Calculated properties

Formula; Space group; Case; Theory; Remark; Result; measured
TiMo2SiC4; P3m1, no. 156; -; r²SCAN; without LO-TO splitting; ω_max(Γ) 763 cm⁻¹; -
Nb2VMo; Fm-3m; -; r²SCAN; -; average volume per atom 16.2 A^3/atom; -
ZrRuZn; P-62m, no. 189; -; PET-OMat-S (machine-learned potential); -; average volume per atom 16.9 A^3/atom; -
Ca2AgInTe4; I-42m; -; PBEsol; without LO-TO splitting; ω_max(Γ) 202 cm⁻¹; -
Cu2CdSnSeTe3; Cm; -3% uniaxial strain along [010]; PBEsol; -; average volume per atom 27.7 A^3/atom; -
SrCdSi; P6_3/mmc, no. 194; -; HSE06; without LO-TO splitting; ω_max(Γ) 276 cm⁻¹; -
Fe3MnB2; Fmm2; -; r²SCAN; -; "cell length a 4.257 angstrom; cell parameter along the b axis 7.236 angstrom; unit-cell edge length c 7.276 angstrom; ρ 7.234 g/cm^3; ⟨dNN⟩ 2.167 angstrom; mean Mn–neighbor distance (15 nearest neighbors) 2.520 angstrom"; -
LuAl; Pm-3m, no. 221; +1.6% axial strain along [001] at fixed cross-section; PBEsol; -; "electronic density of states near the Fermi level (within about 0.2 eV) 0.416 states/eV per atom; average Fermi velocity 6.374 10⁵ m/s; energy difference ΔE with respect to the unstrained lattice 1.394 meV atom⁻¹; σ_uniaxial (tensile > 0) 1.323 GPa"; -
NiAuPb2; P-3m1, no. 164; -; r²SCAN; -; "cell length a 4.361 angstrom; unit-cell edge length c 5.307 angstrom; ρ 12.73 g/cm^3; ⟨dNN⟩ 2.708 angstrom; minimum first-shell distance around Pb 2.762 angstrom; longest center-to-vertex distance in the Pb coordination polyhedron 2.940 angstrom"; -
Ca3Nb2O8; C2/m, no. 12; -; PBEsol; -; εs 18.3; Ca3Nb2O8 (phase not stated): static permittivity 38 (ceramic, at 5.9 GHz)
sodium diselenide; Cmce, no. 64; -; PBEsol; -; average volume per atom 23.3 A^3/atom; -
NiLi7; Fm-3m, no. 225; at the lattice parameters of NiAg7; HSE06; -; "electronic density of states near the Fermi level (within about 0.2 eV) 0.390 states/eV per atom; electron spin polarization in an energy window around EF -19.75 %; maximum spin magnetic moment on a single atom 0.939 μ_B"; -
YScO4; Cm, no. 8; ε_biax = +2% in the (010) plane; r²SCANh; -; theoretical direct gap Eg,dir 5.008 eV; -
beta-magnesium silver antimonide; -; -; HSE06; -; lowest Γ-point phonon frequency excluding acoustic modes (imaginary reported as negative) 46.37 cm⁻¹; -
Pt6AuSb; Fm-3m, no. 225; -; PBEsol; without LO-TO splitting; ω_max(Γ) 182 cm⁻¹; -
B2 PdLi; -; -; PBEsol; -; "electron-phonon mass enhancement parameter λ 0.153; electron mean free path λ (300 K) 30.92 nm"; -
TiRh5; Cmmm, no. 65; P = 15 GPa; PBEsol; without LO-TO splitting; ω_max(Γ) 290 cm⁻¹; -
ordered Pd2Si0.5Ge0.5; Imma, no. 74; -; HSE06; -; theoretical E_gap 0.00 eV; -
Sc5Co4Cu; P4/mmm, no. 123; -; r²SCAN+rVV10; -; formation energy per atom -0.26 eV per atom; -
Zn6SeSTe4; I222, no. 23; -2.4% (010) biaxial strain, out-of-plane dimension fixed; PBEsol; without LO-TO splitting; ω_max(Γ) 303 cm⁻¹; -
SnHg3Se2Te2; Fmm2, no. 42; -; MACE-MPA-0 (machine-learned potential); -; "Voigt–Reuss–Hill shear modulus 5.13 GPa; E_VRH 13.86 GPa; Voigt-Reuss-Hill Poisson ratio ν_VRH 0.352; vL (polycrystal) 1.635 km/s; polycrystalline transverse sound velocity 0.782 km/s; Debye temperature from elastic constants 86.15 K"; -
YPd; Cmcm, no. 63; -; PBEsol; -; room-temperature resistivity 14.6 μΩ-cm; -
ZnNb2B6; P6/mmm, no. 191; -; PBEsol; -; "lowest Γ-point phonon frequency excluding acoustic modes (imaginary reported as negative) 112.4 cm⁻¹; ρph(300 K) in the ab plane 12.26 μΩ-cm; c-axis ρe-ph at 300 K 33.18 μΩ-cm; electron-phonon mass enhancement parameter λ 0.381; electron mean free path λ (300 K) 9.502 nm"; -
Y3SnSb4; Pm-3m, no. 221; -; PET-OMAD-S (machine-learned potential); doubtful: the cell and its end members may not have kept one structure; SnSb–YSb mixing energy (Fm-3m endmembers as reference) 81.49 meV atom⁻¹; -